DFT results

Compound; Case; Theory; Remark; Change in adsorption energy from the clean surface (positive if weaker) [eV]
OOH adsorbed on CO-precovered Rh(111) with 9.9 CO per nm²; supercell area of 1.01 nm²; RPBE//rev-vdW-DF2; "the same calculation in rev-vdW-DF2 missed its lab check on clean surfaces; an adsorbed state may be short-lived; a bond is so stretched that an adsorbate may be little more than its pieces; includes a transfer of charge that depends on the cell, and is probably overstated"; 0.81
SiH4 adsorbed on Si-terminated tetragonal MoSi2(112) precovered with 2.4 (CH3)3CN per nm²; 1.65 nm² cell; RPBE//rev-vdW-DF2; "the same calculation in rev-vdW-DF2 missed its lab check on clean surfaces; the clean surface's cell may differ in width"; 0.07
Mo(321) precovered with 5.4 Al per nm², with adsorbed Mo(N(CH3)2)4; supercell area of 1.67 nm²; RPBE//rev-vdW-DF2; "the same calculation in rev-vdW-DF2 missed its lab check on clean surfaces; an adsorbed state may be short-lived; the clean surface was searched harder than the layer"; 1.32
adsorbed SiH3Cl on a CoSi(100) surface terminated by cobalt and silicon and already carrying 2.6 acetylacetonate ligands per square nanometer; 1.56 nm² cell, acac: acetylacetonate; rev-vdW-DF2; "this method missed its lab check on clean surfaces; it may split as it lands; the clean surface's cell may differ in width"; 1.08
Al(CH3)2 adsorbed on Al/Rh-terminated RhAl(110) precovered with 11.9 F per nm²; 1.01 nm² cell; RPBE//rev-vdW-DF2; "the same calculation in rev-vdW-DF2 missed its lab check on clean surfaces; the surface itself rearranges; the layer rearranges into a lower form than its reference; an adsorbed state may be short-lived; the layer has a lower arrangement that the search missed; may include a further rebuilding of the surface; it binds differently on the clean surface"; -1.37
Ni(CH2CHCH2)2* on H-precovered Ni-terminated δ-Ni2Si(100) (cell axes ordered b < a < c, 7.6 H per nm²); supercell area of 1.05 nm²; RPBE//rev-vdW-DF2; "the same calculation in rev-vdW-DF2 missed its lab check on clean surfaces; it binds differently on the clean surface"; 0.66
adsorbed CH2CH2OH on Me-amd-precovered (3.1 nm⁻²) Ru(0001); 1.59 nm² cell, Me-amd: N,N'-dimethylacetamidinate; optB88-vdW//rev-vdW-DF2; "the same calculation in rev-vdW-DF2 missed its lab check on clean surfaces; the clean surface's cell may differ in width"; 1.06
SiH2I2 on the Si-terminated CoSi2(111) surface bearing 1.3 N,N′-diisopropylacetamidinate ligands per nm²; 1.49 nm² cell, iPr-amd: N,N'-diisopropylacetamidinate; optB88-vdW//rev-vdW-DF2; "the same calculation in rev-vdW-DF2 missed its lab check on clean surfaces; the clean surface's cell may differ in width"; -0.06
SiH3N(CH3)2/Si-terminated Mo3Si(110) with an Br precoverage of 7.4 nm⁻²; supercell area of 1.35 nm²; rev-vdW-DF2; "this method missed its lab check on clean surfaces; it binds differently on the clean surface"; 1.84
SiH3SiH2SiH2* on CsCl-structured RuSi(110), Ru/Si-terminated, precovered with 7.2 Cl nm⁻²; supercell area of 0.97 nm²; RPBE//rev-vdW-DF2; "the same calculation in rev-vdW-DF2 missed its lab check on clean surfaces; the surface itself rearranges; the layer rearranges into a higher form than its reference, and a lower one may exist; an adsorbate has partly split"; 2.90
CH3 on (211)-oriented iridium with a preadsorbed MeCp density of 1.6 × 10¹⁴ cm⁻²; supercell area of 1.82 nm²; RPBE//rev-vdW-DF2; "the same calculation in rev-vdW-DF2 missed its lab check on clean surfaces; the clean surface's cell may differ in width"; 0.15
SiH3CH3 adsorbed on a Ni/Si-terminated NiSi(111) slab already carrying 1.9 dmap per nm²; 1.54 nm² cell, dmap: 1-dimethylamino-2-propoxide; optB88-vdW//rev-vdW-DF2; "the same calculation in rev-vdW-DF2 missed its lab check on clean surfaces; an adsorbed state may be short-lived; the layer has a lower arrangement that the search missed; the clean surface's cell may differ in width"; -0.05
Si2H6 adsorbed on Si-terminated NiSi2(111) precovered with 15.6 Ni per nm²; 1.15 nm² cell; RPBE//rev-vdW-DF2; "the same calculation in rev-vdW-DF2 missed its lab check on clean surfaces; the surface itself rearranges; an adsorbate has partly split; it binds differently on the clean surface"; -1.73
Cu(P(CH3)3)(acac) adsorbed on Al-terminated θ-CuAl2(001) precovered with 5.5 C2H5 per nm²; 1.83 nm² cell, acac: acetylacetonate; optB88-vdW//rev-vdW-DF2; "the same calculation in rev-vdW-DF2 missed its lab check on clean surfaces; the surface itself rearranges; an adsorbed state may be short-lived; it may split as it lands; a bond is so stretched that an adsorbate may be little more than its pieces; the clean surface was searched harder than the layer; it binds differently on the clean surface"; 2.87
SiH2Cl2 adsorbed on silicon-terminated TaSi2(10-12) after deposition of 11.8 at./nm² of silicon; supercell area of 1.53 nm²; RPBE//rev-vdW-DF2; "the same calculation in rev-vdW-DF2 missed its lab check on clean surfaces; an adsorbed state may be short-lived; it binds differently on the clean surface"; 0.27
Al(C2H5)3 adsorbed on Al-terminated RuAl(100) precovered with 1.9 chd per nm²; 1.61 nm² cell, chd: 1,3-cyclohexadiene; optB88-vdW//rev-vdW-DF2; "the same calculation in rev-vdW-DF2 missed its lab check on clean surfaces; the clean surface's cell may differ in width"; -0.09
Ti(N(CH3)2)2Cl2 adsorbed on Al-terminated Al3Ti(110) precovered with 5.0 C2H5 per nm²; supercell area of 1.4 nm²; r2SCAN+rVV10//rev-vdW-DF2; "the same calculation in rev-vdW-DF2 missed its lab check on clean surfaces; it binds differently on the clean surface"; 1.75
AlH(CH3) on Al/Sc-terminated Al3Sc(111) with 5.2 preadsorbed I atoms/nm²; supercell area of 1.16 nm²; r2SCAN+rVV10//rev-vdW-DF2; "the same calculation in rev-vdW-DF2 missed its lab check on clean surfaces; an adsorbed state may be short-lived"; 0.30
Co(NO) adsorbed on Al/Co-terminated CoAl(110) precovered with 11.0 O per nm²; 0.91 nm² cell; optB88-vdW//rev-vdW-DF2; "the same calculation in rev-vdW-DF2 missed its lab check on clean surfaces; it binds differently on the clean surface"; 0.12
AlH(CH3) on Al/Ir-terminated IrAl(110) with 7.8 preadsorbed Cl atoms/nm²; supercell area of 1.02 nm²; RPBE//rev-vdW-DF2; "the same calculation in rev-vdW-DF2 missed its lab check on clean surfaces; the layer rearranges into a higher form than its reference, and a lower one may exist; a bond is so stretched that an adsorbate may be little more than its pieces"; 0.52